Calculated properties

## In-Ga-Zn oxide (amorphous, 4:2:3 metal atomic ratio), O atom (bonded to 1 Ga and 2 Zn; 3.63 Å from the defect) at an O vacancy with one H 2.8 Å away (charge -1; as H on metal; the missing O was bonded to 3 In; the metals nearest to the vacant site are In at 1.9 Å, In at 2.0 Å, In at 2.5 Å, In at 3.1 Å and In at 3.2 Å)
HSE06 on r²SCAN geometries results
remark: such values missed their lab check; a learned potential made the glass; metals trap two of the electrons, and in HSE06 such forms are almost never as stable as charge +1
quadrupole coupling C_Q of ¹⁷O: 5.12 MHz

## the reaction Ir(EtCp)(chd)* → Ir(EtCp)* + chd* on Ir(111) precovered with 7.4 O per nm², 1.61 nm² cell, chd: 1,3-cyclohexadiene
RPBE//rev-vdW-DF2 results
remark: the clean surface's value is doubtful; DFT didn't follow the whole path; it binds differently on the clean surface
energy of the transition state less that on the clean surface, both relative to the gas: 0.72 eV

## O_ad on the Si-terminated Mo3Si(110) slab already bearing 3.0 CO adsorbates per nm², 1.35 nm² cell
r²SCAN+rVV10//rev-vdW-DF2 results
remark: the same calculation in rev-vdW-DF2 missed its lab check on clean surfaces
formation energy (against H2O(g) and H2(g)): -0.73 eV
change in adsorption energy from the clean surface (positive if weaker): -0.13 eV

## otherwise H-covered Si(110), band of the antisymmetric deformation of SiH3 bonded to Ge (mixed with the antisymmetric deformation of SiH3 bonded to Si; 2 modes per cell) at the reacting site after the step Si2H6(g) → SiH3* + SiH3* (at two bonded surface atoms (bare Si and bare Ge)), 1.3 nm² cell
r²SCAN+rVV10 results
remark: not checked against measurements; the product may have lower forms
infrared intensity (per cell, field normal to the surface): 4.3 km/mol

## reactant complex of the gas-phase protolysis Co(Me-amd)2 + N2H4 → Co(Me-amd)(NH2NH) + HMe-amd, quartet; HMe-amd: N,N'-dimethylacetamidine, Me-amd: N,N'-dimethylacetamidinate
ωB97X-D3(BJ) results
H-N distance (bond that the reaction forms): 2.23 Å
H-N Mayer bond order (bond that the reaction forms): 0.00

## monoclinic HfO2, Ca atom occupying a Hf lattice site adjacent to a Nb atom occupying a Hf lattice site (CaHf–NbHf), charge -2, spin 1/2, about C1 symmetry, nucleus: O with 1 Nb at 2.03 Å and 2 Hf at 2.06 to 2.11 Å, 2.03 Å from the atom with the most spin
DD-PBE0 on HSE06 geometries results
isotropic ¹⁷O hyperfine coupling a: 3.07 MHz
axial ¹⁷O hyperfine coupling b (A∥ = a + 2b): -3.77 MHz
net spin on the atom (in its Voronoi cell): 0.035 electrons

## amorphous In-Ga-Zn oxide (In:Ga:Zn = 3:1:2), O atom (bonded to 2 In and 1 Ga; 3.22 Å from the defect) at an O vacancy holding two H (charge +2; as one H on metal and a hydroxyl; the missing O was bonded to 1 In and 2 Zn; nearest metals Zn at 1.9 Å, Zn at 2.0 Å, In at 2.1 Å, In at 3.3 Å and Ga at 3.4 Å)
r2SCAN meta-GGA results
remark: such values missed their lab check; a learned potential made the glass
quadrupole coupling C_Q of ¹⁷O: 4.76 MHz
field-gradient asymmetry η: 0.17

## clean Ru(0001), ordered monolayer of the phosphonic acid C6H2F5O3P (R-PO(OH)2 → RPO3H* + ½ H2, R = pentafluorophenyl)
rev-vdW-DF2 results
remark: not checked against measurements; a small difference, which magnifies errors
reaction energy per added molecule (on going from 2.65 to 3.17 per nm², negative if favourable): -3.4 eV
reaction energy per added molecule (on going from 3.17 to 3.97 per nm², negative if favourable): -2.8 eV

## α-quartz SiO2 (space group No. 154), S atom occupying an O lattice site adjacent to a Si vacancy (SO–VSi), charge -1, spin 1/2, about C1 symmetry, nucleus: O with 2 Si at 1.60 to 1.83 Å, 2.77 Å from the atom with the most spin
HSE06 hybrid DFT results
remark: this charge is never the stable one
principal ¹⁷O hyperfine value (smallest in size): -2.43 MHz
principal ¹⁷O hyperfine value (middle in size): -2.57 MHz
principal ¹⁷O hyperfine value (largest in size): -8.67 MHz
core-polarization part of the isotropic ¹⁷O hyperfine coupling: 1.24 MHz

## intermediate of the gas-phase ligand exchange Hf(CH3O)4 + SiH3N(CH3)2 → Hf(N(CH3)2)(CH3O)3 + SiH3OCH3, singlet, with both the old and the new bonds
ωB97X-D3(BJ) results
Hf-O distance (bond that the reaction breaks): 2.07 Å
Hf-O Mayer bond order (bond that the reaction breaks): 0.62
Si-N distance (bond that the reaction breaks): 1.82 Å
Si-N Mayer bond order (bond that the reaction breaks): 0.82
Hf-N distance (bond that the reaction forms): 2.36 Å
Hf-N Mayer bond order (bond that the reaction forms): 0.36

## thermal ALD of Ni2Al3 on Al-terminated Ni2Al3(10-11) from Ni(iPr-amd)2, then Al(C2H5)3, doses: 10 Pa for 2 s then 100 Pa for 10 s, with 5 s purges, iPr-amd: N,N'-diisopropylacetamidinate
a mean-field microkinetic model on rev-vdW-DF2 (worse than guessing on published processes) results
remark: this model missed its lab check; the precursor already loosens a ligand as it lands; the model has no sink for the precursor's carbon, so any that stays limits growth; saturation is unsure, as dense layers rebuild the surface; growth, with solid C favoured; the co-reactant alone keeps depositing its own metal
net Al growth per cycle (200 °C): 0.26 atoms/nm²
net Ni growth per cycle (200 °C): 0.23 atoms/nm²

## surface reaction TiI4(ads) + SiI3(ads) → TiI3(ads) + SiI4(ads) on Si/Ti-terminated Ti5Si3(0001)
r²SCAN+rVV10//rev-vdW-DF2 results
remark: this method puts whole depositions too far uphill; run without spin, with rev-vdW-DF2's change with spin added; the program warned about an electronic state
reaction energy (each species adsorbed separately): 1.50 eV

## an As dangling bond (backed by two Ga and one In) near the interface of Al2O3 on In0.5Ga0.5As(110), 1.0 Å into the In0.5Ga0.5As from interface 1, the upper (110) face of In0.5Ga0.5As against Al2O3, total charge 0, reaction: among the atoms of As• + HF, a step that breaks As-H and forms As-H
r2SCAN meta-GGA results
remark: one path at one site in one model; a more direct path may be much lower; only H's modes are counted, with one too many at the saddle; not checked against measurements
zero-point correction to the forward barrier (with hydrogen): -0.034 eV
zero-point correction to the forward barrier (with deuterium): -0.024 eV
zero-point correction to the reverse barrier (with hydrogen): -0.033 eV
zero-point correction to the reverse barrier (with deuterium): -0.024 eV
zero-point correction to the reaction energy (with hydrogen): -0.001 eV
zero-point correction to the reaction energy (with deuterium): -0.001 eV

## bixbyite In2O3, Ga atom occupying an In lattice site (GaIn), S6-symmetric In site, charge +2
PBEsol (partly with r²SCAN force constants) + T-matrix results
remark: not checked against measurements; the defect's scattering is probably a little low; a charged defect's resonance can depend on the cell's size; rough, as an atom is too loosely held to be harmonic
lowest resonant phonon-scattering frequency (sharp or broad, from the scattering phase shifts): 2.1 THz

## Cu (space group No. 225), cobalt as a solute on the (100) face, unreconstructed, with the step along [011], on the vicinal (9 -1 1) surface with terraces 11.4 Å wide, one Co per 7.6 Å of step, with Co in place of a top-layer Cu atom at the step's foot
DFT (PBEsol) results
magnetic moment of Co: 1.4 μB

## Bi/K co-doped perovskite SrHfO3 (1 Bi_Sr + 1 K_Sr per 8 f.u.), lowest arrangement found, stress-free, space group Pm, pseudocubic axes a ≤ b ≤ c
DFT (PBEsol) results
remark: not checked against measurements; includes local shifts around the defects
mean polar displacement of Hf along a: 0.000 Å
mean polar displacement of Hf along b: 0.006 Å
mean polar displacement of Hf along c: 0.022 Å

## polar Pca2₁ phase of Hf0.5Zr0.5O2 with 12.5 cat.% Sc and 6.25 cat.% W, stress-free, one quasi-random Hf13Zr13Sc4W2O64 cell
r²SCAN+rVV10 results
mean static permittivity (at fixed strain): 24.2
static permittivity along the long axis a (at fixed strain): 20.4
static permittivity along b (at fixed strain): 26.3
static permittivity along the polar axis c (at fixed strain): 25.7

## In-Ga-Zn oxide (amorphous, 2:1:3 metal atomic ratio), 12 Ga atoms, defect-free, quenched sample 3
r2SCAN meta-GGA results
remark: not checked against measurements; a learned potential made the glass
standard deviation over atoms of the initial-state Ga 1s shift: 0.23 eV
lowest initial-state Ga 1s binding-energy shift (relative to their mean): -0.52 eV
highest initial-state Ga 1s binding-energy shift (relative to their mean): 0.28 eV

## atomic N adsorbed on GaAs(100)-(2×2), ending in As-S pairs, coverage 0.78 per nm²
RPBE-D3//r²SCAN+rVV10 results
remark: not checked against measurements
adsorption energy (negative if bound): -3.87 eV
adsorption energy (against half a free N2 molecule): 1.19 eV

## amorphous indium zinc oxide with an atomic In:Zn ratio of 1:2, O atom (bonded to 2 In and 2 Zn; 3.79 Å from the defect) at interstitial H (charge +1; as a hydroxyl; nearest metals Zn at 2.2 Å, Zn at 2.5 Å, In at 2.6 Å, In at 2.6 Å and In at 2.8 Å)
r2SCAN meta-GGA results
remark: not checked against measurements; a learned potential made the glass; without the cell's charged background, about 0.2 eV higher per unit of positive charge; with the core hole its sign may differ
initial-state O 1s binding-energy shift (relative to its element's mean in the defect-free film): -0.08 eV
initial-state O 1s binding-energy shift (relative to the same atom without the defect): 0.20 eV

## gas-phase dissociative ionization e⁻ + MgCl(NEtMe) → MgCl + NEtMe⁺ (rearranged) + 2 e⁻
PBE0-D3(BJ)//ωB97X-D3(BJ) results
remark: not checked against measurements
thermochemical threshold energy at 0 K: 8.00 eV

## ZrC (space group Fm-3m), Ir migration by the vacancy mechanism, on C's site, paired with a vacancy of C
optB86b-vdW on r²SCAN geometries results
remark: not checked against measurements; activation energies built on it missed their lab check
migration barrier (in all three dimensions): 2.74 eV
top of the highest hop in which the guest moves (above the lowest guest-vacancy pair): 1.16 eV

## HfZrO4 (space group No. 7), La atom occupying a Hf lattice site adjacent to a Si atom occupying a Hf lattice site (LaHf–SiHf), polar orthorhombic phase, Hf and Zr in alternate (001) planes, charge 0, spin 1/2, about C1 symmetry, nucleus: Zr with 7 O at 2.06 to 2.33 Å, 2.17 Å from the atom with the most spin
DD-PBE0 on HSE06 geometries results
remark: a lower, rearranged state exists
quadrupole coupling eQVzz/h of ⁹¹Zr: 34.2 MHz
net spin on the atom (in its Voronoi cell): 0.003 electrons

## Si(OSiH3)F2–OSiH3 + H3O⁺(aq) (Si–O acid hydrolysis, SiO2 cluster model), 4 further explicit waters, etchant at 1 mol/L, associative path
r²SCAN-D4/SMD//B3LYP-D4 results
remark: this method missed its lab check; probably too high, as the hydronium must stay beside the bond
Gibbs energy of the reactant complex relative to the separated reactants (25 °C): 28.3 kJ/mol
Gibbs energy of the first transition state relative to the separated reactants (Si-O forms, 25 °C): 61.1 kJ/mol
Gibbs energy of the first intermediate relative to the separated reactants (adduct, 25 °C): 49.5 kJ/mol
Gibbs energy of the second transition state relative to the separated reactants (2 H transfers, 25 °C): 54.2 kJ/mol
Gibbs energy of the second intermediate relative to the separated reactants (adduct, 25 °C): 54.6 kJ/mol
Gibbs energy of the third transition state relative to the separated reactants (Si-O breaks, 25 °C): 62.3 kJ/mol